Crystal & Symmetry & System & Theory & Mean nearest-neighbor separation [Å] & Smallest first-neighbour distance of cobalt [Å] & Longest Co–X distance (X = first-shell neighbor) [Å] \\
\hline
CoNi2Si6 & #164 & shear strain of +2.25% between the [1-100] and [0001] directions & GGA-PBE & 2.317 & 2.296 & 2.334 \\